LDA run on Ba3Zr2SnO9 (space group Cmmm), at 10 GPa (remark: doubtful) finished: harmonic mean of the directional hole effective masses = 1.082 m_0
WC run on 6H-silicon carbide (space group P63mc, hexagonal), +4.5% biaxial (0001) strain at constant perpendicular cell length finished: harmonic mean of the directional hole effective masses = 0.509 m_0 [expt.: unstrained SiC (6H, P63mc): hole mass 1 m_e]
PBE run on Ga3O6Sc (space group Cm, monoclinic), under 4 GPa (remark: doubtful) finished: harmonic mean of the directional hole effective masses = 4.517 m_0
r2SCAN run on CuI4Sb (space group P2/m, monoclinic) (remark: doubtful) finished: harmonic mean of the directional hole effective masses = 0.806 m_0
PBE run on ordered Ba0.5Ca0.5TiO3 (space group P4mm, tetragonal), biaxially strained by +3% in the (001) plane (remark: doubtful) finished: harmonic mean of the directional hole effective masses = 1.495 m_0, strain energy per atom = 9.646 meV/atom
r2SCAN run on SrCaZr2O6 (space group Fm-3m) (remark: doubtful) finished: harmonic mean of the directional hole effective masses = 1.282 m_0
PBEsol run on As3N5 (space group Imm2), +1.2% biaxial strain in the (100) plane finished: harmonic mean of the directional hole effective masses = 1.406 m_0, strain energy per atom = 1.248 meV/atom, average in-plane stress (σxx + σyy)/2 (tensile > 0) = 1.663 GPa
PBE run on ordered Mg0.25Cd0.25Zn0.5O (space group P3m1, trigonal), -2% [11-20] uniaxial strain finished: harmonic mean of the directional hole effective masses = 0.655 m_0, strain energy per atom = 1.778 meV/atom, applied uniaxial stress (σ > 0 for tension) = -2.036 GPa
LDA run on ordered Sc0.5In0.5N (space group R-3m, rhombohedral) finished: harmonic mean of the directional hole effective masses = 0.397 m_0, Hill-averaged shear modulus GH = 116.1 GPa, Hill-averaged Young's modulus = 294.0 GPa, elastic constant C11 = 409.2 GPa, elastic constant C12 = 123.3 GPa
rev-vdW-DF2 run on sodium scandium tetrafluoride (space group R-3m, rhombohedral) (remark: doubtful) finished: harmonic mean of the directional hole effective masses = 2.623 m_0
WC run on HfO8Si3 (space group C2, monoclinic), +0.8% [001] uniaxial strain (remark: doubtful) finished: harmonic mean of the directional hole effective masses = 1.998 m_0
LDA run on ordered Rb0.5Li0.5Ta0.5Nb0.5O3 (space group R3, rhombohedral), at the lattice parameters of KLiTaNbO6 (remark: doubtful) finished: harmonic mean of the directional hole effective masses = 2.064 m_0
PBEsol run on ordered Sn0.75Ge0.25S2, 2D sheet, +1% uniaxial strain along the shortest lattice vector (remark: doubtful) finished: harmonic mean of the directional hole effective masses = 0.417 m_0
r2SCAN run on HfWO5 (space group Pmn21) (remark: doubtful) finished: harmonic mean of the directional hole effective masses = 3.468 m_0
LDA run on CuP2SbSe6 (space group C2) finished: harmonic mean of the directional hole effective masses = 0.599 m_0
r2SCAN run on CaO6PbTiZr (space group F-43m, cubic) (remark: doubtful) finished: harmonic mean of the directional hole effective masses = 1.480 m_0